First-principles data

r2SCAN+rVV10 predicts that NH3OF4 [#160] has a crystallographic density Dx of 1.63 g/cm³, an energy relative to competing phases of 29 meV atom⁻¹ and a cohesive energy per atom of 3.28 eV atom⁻¹.

DFT (r2SCAN) gives K3Lu(BO3)2 [Pnnm] a crystallographic density Dx of 3.97 g/cm³, an energy relative to competing phases of -39 meV atom⁻¹ and a cohesive energy per atom of 5.72 eV atom⁻¹.

r2SCAN+rVV10 gives Na2LiPr3Cl12 [#1] a crystallographic density Dx of 3.60 g/cm³ and an energy relative to competing phases of 29 meV atom⁻¹.

r2SCAN+rVV10 predicts that InSnCl3 [#161] has a crystallographic density Dx of 3.82 g/cm³ and a cohesive energy per atom of 3.12 eV atom⁻¹.

DFT (r2SCAN) predicts that KLiZrF6 [#216] has a crystallographic density Dx of 3.12 g/cm³, an energy relative to competing phases of 48 meV atom⁻¹ and a cohesive energy per atom of 5.14 eV atom⁻¹.

r2SCAN+rVV10 predicts that brucite MDH [#164] has a crystallographic density Dx of 2.47 g/cm³, an energy relative to competing phases of -21 meV atom⁻¹ and a cohesive energy per atom of 4.35 eV atom⁻¹. In the lab, Mg(OH)2 (P-3m1) shows a density of 2.4 g/cm³ (brucite, synthetic) and a cohesive energy of 2005.9 kJ/mol (298 K).

DFT (r2SCAN) gives SnSbTe [P-3m1] a crystallographic density Dx of 6.03 g/cm³, a cohesive energy per atom of 2.87 eV atom⁻¹ and a Fermi-level density of states of 0.023 per eV per atom.

DFT (r2SCAN) predicts that MgTaO(PO4)F2 [#64] has a crystallographic density Dx of 4.68 g/cm³, an energy relative to competing phases of 106 meV atom⁻¹ and a cohesive energy per atom of 5.91 eV atom⁻¹.

r2SCAN+D4 gives MoAsTe [#166] (spin polarization neglected) a crystallographic density Dx of 7.40 g/cm³.

DFT (r2SCAN) predicts that ScMoB3 [#63] has a crystallographic density Dx of 5.79 g/cm³, an energy relative to competing phases of 40 meV atom⁻¹, a cohesive energy per atom of 6.40 eV atom⁻¹ and a Fermi-level density of states of 0.18 per eV per atom.

r2SCAN+rVV10 predicts that Cs2KSc3Hf2S10 [Cm] has a crystallographic density Dx of 3.88 g/cm³, an energy relative to competing phases of -3 meV atom⁻¹ and a cohesive energy per atom of 5.31 eV atom⁻¹.

r2SCAN+rVV10 predicts that Cs2Au2P2S6 [#12] has a crystallographic density Dx of 4.67 g/cm³, an energy relative to competing phases of -20 meV atom⁻¹ and a cohesive energy per atom of 3.62 eV atom⁻¹.

r2SCAN+rVV10 gives KNa4Cl5 [#12] a crystallographic density Dx of 2.20 g/cm³, an energy relative to competing phases of 18 meV atom⁻¹ and a cohesive energy per atom of 3.36 eV atom⁻¹.

DFT (r2SCAN) gives sanbornite (barium disilicate) a crystallographic density Dx of 3.76 g/cm³, an energy relative to competing phases of -8 meV atom⁻¹ and a cohesive energy per atom of 6.37 eV atom⁻¹. In experiments on it, the density is 3.73 g/cm³ (given as specific gravity).

DFT (r2SCAN) gives Zr2In2Pb5C [#164] a crystallographic density Dx of 9.65 g/cm³, a cohesive energy per atom of 4.08 eV atom⁻¹ and a Fermi-level density of states of 0.417 per eV per atom.

DFT (r2SCAN) gives dipotassium peroxide [#64] a crystallographic density Dx of 2.44 g/cm³, an energy relative to competing phases of -91 meV atom⁻¹ and a cohesive energy per atom of 3.03 eV atom⁻¹. Experiment gives it a density of 2.4 g/cm³.

DFT (r2SCAN) predicts that GeHPO3 [#7] has a crystallographic density Dx of 2.61 g/cm³ and a cohesive energy per atom of 4.56 eV atom⁻¹.

DFT (r2SCAN) predicts that ScAg4 [#87] has a crystallographic density Dx of 8.92 g/cm³, an energy relative to competing phases of -12 meV atom⁻¹, a cohesive energy per atom of 3.29 eV atom⁻¹ and a Fermi-level density of states of 0.36 per eV per atom.

vdW-DF-cx gives Hg2TaS2 [#166] a crystallographic density Dx of 10.04 g/cm³, an energy relative to competing phases of 18 meV atom⁻¹ and a Fermi-level density of states of 0.60 per eV per atom.

r2SCAN+U predicts that sodium hexafluorocobaltate [#14] has a crystallographic density Dx of 3.31 g/cm³ and an energy relative to competing phases of -31 meV atom⁻¹.

DFT (r2SCAN) predicts that Li2LaIn [Fm-3m] has a crystallographic density Dx of 4.90 g/cm³, an energy relative to competing phases of -55 meV atom⁻¹, a cohesive energy per atom of 2.78 eV atom⁻¹ and a Fermi-level density of states of 0.22 per eV per atom.

DFT (r2SCAN) predicts that MgHCl [P4/nmm] has a crystallographic density Dx of 2.30 g/cm³, an energy relative to competing phases of 121 meV atom⁻¹ and a cohesive energy per atom of 2.88 eV atom⁻¹.

DFT-PBEsol predicts that ThRh2Pb [Fm-3m] has a crystallographic density Dx of 13.37 g/cm³ and a Fermi-level density of states of 0.80 per eV per atom.

DFT (r2SCAN) gives TiPtAl [#194] a crystallographic density Dx of 9.81 g/cm³, an energy relative to competing phases of 15 meV atom⁻¹, a cohesive energy per atom of 5.62 eV atom⁻¹ and a Fermi-level density of states of 0.62 per eV per atom.

r2SCAN+rVV10 gives Mg2NiSn [#216] a crystallographic density Dx of 5.49 g/cm³, a cohesive energy per atom of 3.04 eV atom⁻¹ and a Fermi-level density of states of 0.331 per eV per atom.

DFT (r2SCAN) gives Ca4MgRh6Sb6 [#229] a crystallographic density Dx of 7.20 g/cm³, an energy relative to competing phases of 20 meV atom⁻¹, a cohesive energy per atom of 4.24 eV atom⁻¹ and a Fermi-level density of states of 0.37 per eV per atom.

DFT (r2SCAN) gives Ir2FeAl [#123] a crystallographic density Dx of 14.45 g/cm³, an energy relative to competing phases of -14 meV atom⁻¹, a cohesive energy per atom of 6.26 eV atom⁻¹ and a Fermi-level density of states of 0.36 per eV per atom.

DFT (r2SCAN) predicts that Rh2ZnH2 [#139] has a crystallographic density Dx of 9.69 g/cm³, an energy relative to competing phases of 2 meV atom⁻¹, a cohesive energy per atom of 3.58 eV atom⁻¹ and a Fermi-level density of states of 0.37 per eV per atom.

DFT (r2SCAN) predicts that TlClO2 [Cmcm] has a crystallographic density Dx of 5.81 g/cm³, an energy relative to competing phases of 409 meV atom⁻¹ and a cohesive energy per atom of 2.49 eV atom⁻¹.

DFT (r2SCAN) gives CuGaBr4 [P-42c] a crystallographic density Dx of 4.23 g/cm³, an energy relative to competing phases of -38 meV atom⁻¹ and a cohesive energy per atom of 2.79 eV atom⁻¹.

DFT (r2SCAN) predicts that HgZn(SCN)4 [#82] has a crystallographic density Dx of 2.91 g/cm³, an energy relative to competing phases of 273 meV atom⁻¹ and a cohesive energy per atom of 4.43 eV atom⁻¹.

DFT (r2SCAN) gives K3AgGe4 [Pmmn] a crystallographic density Dx of 3.50 g/cm³, an energy relative to competing phases of -22 meV atom⁻¹ and a cohesive energy per atom of 2.86 eV atom⁻¹.